With r²SCAN, we obtain for hexagonal HfSe (P$\bar{6}$m2, #187) a C$_{abs}$/V of a small sphere in water (400–700 nm) of 12 μm²/μm³ and a C$_{abs}$/V of a small sphere in water (700–1350 nm) of 3.2 μm²/μm³.
With r²SCAN, we obtain for HfCuSiP (P4/nmm) a C$_{abs}$/V of a small sphere in water (400–700 nm) of 12 μm²/μm³ and a C$_{abs}$/V of a small sphere in water (700–1350 nm) of 5.1 μm²/μm³.
Calculations on tetragonal PtAuIn$_4$ (P4/mmm, #123) with r²SCAN yield a C$_{abs}$/V of a small sphere in water (400–700 nm) of 16 μm²/μm³ and a C$_{abs}$/V of a small sphere in water (700–1350 nm) of 3.2 μm²/μm³.
With r²SCAN+rVV10, we obtain for La5Sb2NSe (P4/mmm) a C$_{abs}$/V of a small sphere in water (400–700 nm) of 15 μm²/μm³ and a C$_{abs}$/V of a small sphere in water (700–1350 nm) of 16 μm²/μm³.
Calculations on Sr4Ti3TaO12 (Im-3m) with r²SCAN+U yield a C$_{abs}$/V of a small sphere in water (400–700 nm) of 0.43 μm²/μm³ and a C$_{abs}$/V of a small sphere in water (700–1350 nm) of 4.2 μm²/μm³.
With r²SCAN, we obtain for tetragonal La$_2$BC$_2$ (I4/mmm, #139) a C$_{abs}$/V of a small sphere in water (400–700 nm) of 13 μm²/μm³ and a C$_{abs}$/V of a small sphere in water (700–1350 nm) of 18 μm²/μm³.
Calculations on CeRuSn (C2/m) with r²SCAN yield a C$_{abs}$/V of a small sphere in water (400–700 nm) of 13 μm²/μm³ and a C$_{abs}$/V of a small sphere in water (700–1350 nm) of 4.7 μm²/μm³.
Calculations on hexagonal Zr$_5$AuSb$_3$ (P6$_3$/mcm, #193) with r²SCAN yield a C$_{abs}$/V of a small sphere in water (400–700 nm) of 16 μm²/μm³ and a C$_{abs}$/V of a small sphere in water (700–1350 nm) of 5.3 μm²/μm³.